{"formula": "zinc indium sulfide (Zn2In2S5)", "sg": "R3m, no. 160", "xc": "HSE06 + SOC", "undoped Seebeck coefficient (a, 600 K) [μV/K]": -286, "undoped Seebeck coefficient (a, 900 K) [μV/K]": -173, "undoped Seebeck coefficient (c, 600 K) [μV/K]": -793, "undoped Seebeck coefficient (c, 900 K) [μV/K]": -550}
{"formula": "HfS2 (hafnium disulphide)", "sg": "P21/m, no. 11", "xc": "r²SCAN + SOC", "undoped Seebeck coefficient (900 K) [μV/K]": -199}
{"formula": "zirconium nickel palladium antimonide (Zr3Ni2Pd2Sb4)", "sg": "Pm, no. 6", "xc": "r²SCAN + SOC", "remark": "The undoped crystal's own electrons and holes change the coefficient by 10 μV/K or more up to 10²¹ per cm³ at 300 K, up to 10²¹ at 600 K and up to 10²¹ at 900 K, and the second set's often at heavier doping and lower temperature too. Those values, of which some even have their sign reversed, hang on the overlap, and on giving electrons and holes the same relaxation time. HSE06 gives these bands no gap", "undoped Seebeck coefficient (best conducting, 300 K) [μV/K]": 7, "undoped Seebeck coefficient (best conducting, 600 K) [μV/K]": 13, "undoped Seebeck coefficient (best conducting, 900 K) [μV/K]": 13, "undoped Seebeck coefficient (second, 300 K) [μV/K]": -41, "undoped Seebeck coefficient (second, 600 K) [μV/K]": -63, "undoped Seebeck coefficient (second, 900 K) [μV/K]": -77}
{"formula": "HgAsP", "sg": "R3m, no. 160", "xc": "r²SCAN + SOC", "remark": "The undoped crystal's own electrons and holes change the coefficient by 10 μV/K or more up to 10¹⁸ per cm³ at 600 K and up to 10¹⁹ at 900 K, and the second set's often at heavier doping and lower temperature too. Those values, of which some even have their sign reversed, hang on the gap, and on giving electrons and holes the same relaxation time. r2SCAN usually makes a gap too narrow. HSE06 gives these bands a gap of 0.70 eV", "undoped Seebeck coefficient (300 K) [μV/K]": -246, "undoped Seebeck coefficient (600 K) [μV/K]": -149, "undoped Seebeck coefficient (900 K) [μV/K]": -120}